Calculated properties

crystal; space group; case; method; remark; result; observed
NbBaS3; P63/mmc; (21-30) face; r2SCAN meta-GGA; -; surface energy 0.3 J/m²; -
InCd6Sr2; P-3m1; -; r2SCAN meta-GGA; -; "density 6.74 g/cm³; energy above competing phases 32 meV/atom; cohesive energy 1.69 eV/atom; states at Fermi level 0.39 per eV per atom"; -
BiLaCaSrO6; P21; (1 1 2) face; r2SCAN meta-GGA; may be polar; surface energy 1.1 J/m²; -
WNCl3; P-1; -; BSE on r2SCAN; -; "linear dichroism of the N K edge 9.54 Mb; depth of the N K edge's first peak under the conduction band by the Bethe-Salpeter equation 1.4 eV"; -
WZnN2; P63/mmc; -; G0W0 from r2SCAN (with r2SCAN's spin-orbit coupling added); -; "calculated least direct gap by G0W0 with spin-orbit coupling 2.22 eV; calculated excess of the least direct gap over the band gap by G0W0 with spin-orbit coupling 1.40 eV"; -
chalcopyrite GaInP2; I-42d; gap: HSE06, wavelength: 589, thickness: 500; r2SCAN with independent particles and HSE06's gap, at long wavelengths; -; "long-wave refractive index by independent particles 2.982; long-wave birefringence by independent particles 0.019"; -
diaspore-type scandium oxyhydroxide; -; -; HSE06 hybrid DFT; -; calculated least direct gap 6.59 eV; -
SrMg4Tl2; P42/mnm; -; r2SCAN meta-GGA; -; "density 5.36 g/cm³; energy above competing phases -4 meV/atom; cohesive energy 2.05 eV/atom; states at Fermi level 0.50 per eV per atom"; -
NiTaSi; Pnma; -; r2SCAN meta-GGA; -; net magnetic moment 0.0 μB per atom; -
zinc-blende mercury telluride; -; -; HSE06+D3; -; "density 8.14 g/cm³; energy above competing phases -195 meV/atom"; density = 8.21 g/cm³ (zincblende)
SnKAs; P63mc; -; Boltzmann equation in r2SCAN+rVV10; -; "share of the lattice thermal conductivity that is tunnelling between modes at 300 K by the Boltzmann equation in r2SCAN 2.04 %; ratio of the best direction's lattice thermal conductivity to the worst's at 300 K by the Boltzmann equation in r2SCAN 1.85; lattice thermal conductivity in its worst direction at 300 K by the Boltzmann equation in r2SCAN 2.19 W/(m K); mean width of the phonons, as a share of their frequency, at 300 K by the Boltzmann equation in r2SCAN 1.50 %; mean lattice thermal conductivity in r2SCAN with dispersion forces at 300 K 3.43 W/(m K)"; -
La3BiO7; Cmcm; -; an optimally tuned hybrid (PBE-based); -; "tuned share of exact exchange at short range 23.7 %; spread of the Wannier function that it's tuned on 1.54 Å²"; -
MoW6; R-3; -; r2SCAN meta-GGA; -; "shear modulus 157 GPa; Young's modulus 403 GPa"; -
Cu2Al2SeS3; C2; temperature: 300, mass of: Al, mass: 115.6; Boltzmann equation in the hybrid HSE06, with Al's mass set to 115.6; -; "share of the lattice thermal conductivity that is tunnelling between modes at 300 K by the Boltzmann equation in HSE06, with one element's mass changed 1.33 %; share of the heat-carrying phonons' scattering that is by four-phonon collisions at 300 K by the Boltzmann equation in HSE06, with one element's mass changed 14.8 %; free path beyond which half of the heat is carried at 300 K by the Boltzmann equation in HSE06, with one element's mass changed 258.3 nm; lattice thermal conductivity along a at 300 K by the Boltzmann equation in HSE06, with one element's mass changed 9.34 W/(m K); lattice thermal conductivity along b at 300 K by the Boltzmann equation in HSE06, with one element's mass changed 7.86 W/(m K); lattice thermal conductivity along c at 300 K by the Boltzmann equation in HSE06, with one element's mass changed 8.29 W/(m K)"; -
IrFe5; Cmmm; (3 3 1) face; r2SCAN meta-GGA; -; work function 4.2 eV; -
Ti3HfN2; Amm2; -; the Boltzmann equation for a metal (r2SCAN, scaled by Ziman's formula, with PBEsol's spin-orbit correction); -; phonon-limited resistivity at 77 K by Ziman's formula in r2SCAN, with any correction for spin-orbit coupling 2.30 μΩ cm; -